{"formula": "Si3N2O3", "sg": "Cmcm, No. 63", "xc": "MACE-MPA-0 (machine-learned potential)", "enthalpy of formation [eV/atom]": -1.83}
{"formula": "LiMgPdSn-type CoFeVSi", "xc": "BEEF-vdW", "enthalpy of formation [eV/atom]": -0.46}
{"formula": "CuRu3Y2", "sg": "R-3m, No. 166", "xc": "DFT-r2SCAN", "enthalpy of formation [eV/atom]": -0.30}
{"formula": "Pb2SrBaO6", "sg": "Imm2, No. 44", "xc": "TPSS", "remark": "doubtful: it includes the strain energy of another functional's geometry", "enthalpy of formation [eV/atom]": -1.79}
{"formula": "TlGaOs", "sg": "I4mm, No. 107", "xc": "WC", "remark": "doubtful: it includes the strain energy of another functional's geometry", "enthalpy of formation [eV/atom]": 0.48}
{"formula": "CaSrI2Br2", "sg": "P-1, No. 2", "xc": "DFT (LDA)", "remark": "doubtful: it includes the strain energy of another functional's geometry", "enthalpy of formation [eV/atom]": -2.19}
{"formula": "GaCuNi", "sg": "Amm2, No. 38", "xc": "SevenNet-l3i5 (machine-learned potential)", "enthalpy of formation [eV/atom]": -0.18}
{"formula": "NbHfGe2", "sg": "R-3m, No. 166", "xc": "optB88-vdW", "enthalpy of formation [eV/atom]": -0.35}
{"formula": "NiPdZrGe", "sg": "F-43m, No. 216", "xc": "RPA@r2SCAN", "enthalpy of formation [eV/atom]": -0.54}
{"formula": "Mo4Ti4C3N", "sg": "I4mm, No. 107", "xc": "DFT-HSE06", "enthalpy of formation [eV/atom]": -0.78}
{"formula": "InBr2Cl", "sg": "P1", "xc": "GAM", "remark": "doubtful: it includes the strain energy of another functional's geometry", "enthalpy of formation [eV/atom]": -0.95}
{"formula": "RuMo4", "sg": "I4/m, No. 87", "xc": "PET-OMat-S (machine-learned potential)", "enthalpy of formation [eV/atom]": 0.09}
{"formula": "PbGe5", "sg": "P-4m2", "xc": "DFT-HSE06", "enthalpy of formation [eV/atom]": 0.14}
{"formula": "ZnHgSe2", "sg": "P3m1", "xc": "SOGGA11", "enthalpy of formation [eV/atom]": -0.39}
{"formula": "Te5Se3O16", "sg": "Pm, No. 6", "xc": "DFT (LDA)", "remark": "doubtful: it includes the strain energy of another functional's geometry", "enthalpy of formation [eV/atom]": -1.17}
{"formula": "SrKSCl", "sg": "R3m, No. 160", "xc": "DFT (LDA)", "remark": "doubtful: it includes the strain energy of another functional's geometry", "enthalpy of formation [eV/atom]": -2.11}